PBE0-D3(BJ) run on gas-phase reaction GaCl2(OiPr) → GaCl2 + OiPr (remark: not checked against measurements) finished: bond-breaking enthalpy at 298 K = 344.5 kJ mol⁻¹, molar reaction entropy Δ_rS_m at 298 K and 1 bar = 179 J/(mol K)
PBE0-D3(BJ) run on gas-phase reaction Si(nPr)F3 → SiF3 + nPr finished: bond-breaking enthalpy at 298 K = 394.7 kJ mol⁻¹, molar reaction entropy Δ_rS_m at 298 K and 1 bar = 190 J/(mol K)
r2SCAN-D4//PBE0-D3(BJ) run on the gas-phase reaction CoCl2(NHMe2) → CoCl2 + HNMe2 (remark: this method missed its lab check) finished: bond-breaking enthalpy at 298 K = 123.8 kJ mol⁻¹
ωB97M-V//PBE0-D3(BJ) run on gas-phase reaction Ta(NMe2) → Ta + NMe2 (remark: not checked against measurements; spin-orbit coupling is treated only roughly) finished: bond-breaking enthalpy at 298 K = 291.4 kJ mol⁻¹, reaction Gibbs free energy at 298 K and 1 bar = 252 kJ mol⁻¹, reaction Gibbs free energy at 500 K and 1 bar = 226 kJ mol⁻¹, reaction Gibbs free energy at 700 K and 1 bar = 201 kJ mol⁻¹
CCSD(T)//PBE0-D3(BJ) run on the gas-phase reaction ZnMeI → ZnI + Me (remark: the same calculation in ωB97M-V missed its lab check) finished: bond-breaking enthalpy at 298 K = 313.5 kJ mol⁻¹
ωB97M-V//PBE0-D3(BJ) run on gas-phase reaction Hf(NH2)(OMe)3 → Hf(NH2)(OMe)2 + OMe (remark: not checked against measurements) finished: bond-breaking enthalpy at 298 K = 483.3 kJ mol⁻¹, reaction Gibbs free energy at 298 K and 1 bar = 435 kJ mol⁻¹, reaction Gibbs free energy at 500 K and 1 bar = 398 kJ mol⁻¹, reaction Gibbs free energy at 700 K and 1 bar = 361 kJ mol⁻¹
PBE0-D3(BJ) run on gas-phase reaction SnCl2(py) → SnCl2 + pyridine, py: pyridine (remark: not checked against measurements) finished: bond-breaking enthalpy at 298 K = 97.6 kJ mol⁻¹, molar reaction entropy Δ_rS_m at 298 K and 1 bar = 157 J/(mol K)
PBE0-D3(BJ) run on the gas-phase reaction Ga(OMe)3 → Ga(OMe)2 + OMe (remark: not checked against measurements) finished: bond-breaking enthalpy at 298 K = 336.3 kJ mol⁻¹, molar reaction entropy Δ_rS_m at 298 K and 1 bar = 170 J/(mol K)